Computed values

DFT (PBEsol) predicts that Li₃B₂C₆ in Fmm2 has a density of 2.26 g/cm³, an energy above competing phases of 18 meV/atom and a states at Fermi level of 0.12 per eV per atom. DFT (r2SCAN) gives Zr₂FeNiSb₂ in I-42d a density of 7.95 g/cm³ and a cohesive energy of 4.98 eV/atom. DFT (r2SCAN) predicts that CaInGaO4 in Pnma has a density of 5.97 g/cm³, an energy above competing phases of 39 meV/atom and a cohesive energy of 5.00 eV/atom. DFT (r2SCAN) gives CaTa2O6 in P-3 a density of 6.91 g/cm³, an energy above competing phases of 45 meV/atom and a cohesive energy of 7.11 eV/atom. DFT (r2SCAN) predicts that MgBe4Se5 in I-4 has a density of 4.02 g/cm³, an energy above competing phases of 38 meV/atom and a cohesive energy of 3.96 eV/atom. DFT (r2SCAN) gives Lu₂W₃O₁₂ in R3 a density of 4.81 g/cm³ and a cohesive energy of 6.68 eV/atom. r²SCAN+U gives Ta₃V₅O₂₀ in P4 a density of 5.22 g/cm³ and an energy above competing phases of 35 meV/atom. DFT (r2SCAN) gives Ba₂TaW₃N₉ in P6₃/m a density of 7.56 g/cm³ and a cohesive energy of 6.13 eV/atom. DFT (r2SCAN) predicts that TaW2GeSi5 in P4/nmm has a density of 10.03 g/cm³, an energy above competing phases of 53 meV/atom, a cohesive energy of 5.96 eV/atom and a states at Fermi level of 0.16 per eV per atom. r²SCAN+rVV10 gives half-Heusler TiNiGe a density of 6.76 g/cm³, an energy above competing phases of -129 meV/atom and a cohesive energy of 5.39 eV/atom. Experimentally, TiNiGe (NiTiSi type, Pnma) has a density of 7.11 g/cm³ (293 K, X-ray density, X-ray diffraction). r²SCAN+U predicts that Ba₂MoO₄ in Immm has a density of 6.52 g/cm³, an energy above competing phases of 14 meV/atom and a states at Fermi level of 0.11 per eV per atom. DFT (r2SCAN) predicts that Sr₈In₃ in P-1 has a density of 3.86 g/cm³ and a cohesive energy of 2.33 eV/atom.